r2SCAN+rVV10 predicts that TlAuS2 [P4/mbm] has an average partial charge on thallium by Bader partitioning of 0.64 e, an average partial charge on gold by Bader partitioning of 0.37 e and an average partial charge on sulfur by Bader partitioning of -0.50 e.
r2SCAN+rVV10 gives MnCr2GeTe6 [R3] an average partial charge on manganese by Bader partitioning of 0.91 e, an average partial charge on chromium by Bader partitioning of 0.99 e, an average partial charge on germanium by Bader partitioning of 0.45 e and an average partial charge on tellurium by Bader partitioning of -0.56 e.
r2SCAN meta-GGA gives ZrTi2AgC [P4/mmm] an average partial charge on zirconium by Bader partitioning of 1.60 e, an average partial charge on titanium by Bader partitioning of 1.35 e, an average partial charge on silver by Bader partitioning of -1.93 e and an average partial charge on carbon by Bader partitioning of -2.38 e.
r2SCAN+U gives MnP2O7 [P-1] an average partial charge on manganese by Bader partitioning of 2.17 e, an average partial charge on phosphorus by Bader partitioning of 3.91 e and an average partial charge on oxygen by Bader partitioning of -1.43 e.
r2SCAN+rVV10 predicts that CsRb2ScI6 [R3] has an average partial charge on cesium by Bader partitioning of 0.81 e, an average partial charge on rubidium by Bader partitioning of 0.85 e, an average partial charge on scandium by Bader partitioning of 1.83 e and an average partial charge on iodine by Bader partitioning of -0.72 e.
r2SCAN meta-GGA predicts that Sc5RuRh4 [P4/mmm] has an average partial charge on scandium by Bader partitioning of 1.55 e, an average partial charge on ruthenium by Bader partitioning of -1.59 e and an average partial charge on rhodium by Bader partitioning of -1.54 e.
r2SCAN meta-GGA gives Y3Cu2Ag3 [P-62m] an average partial charge on yttrium by Bader partitioning of 1.65 e, an average partial charge on copper by Bader partitioning of -1.15 e and an average partial charge on silver by Bader partitioning of -0.88 e.
r2SCAN meta-GGA gives Sr2Pt4Sn3Ge [P-4m2] an average partial charge on strontium by Bader partitioning of 1.45 e, an average partial charge on platinum by Bader partitioning of -1.20 e, an average partial charge on tin by Bader partitioning of 0.57 e and an average partial charge on germanium by Bader partitioning of 0.20 e.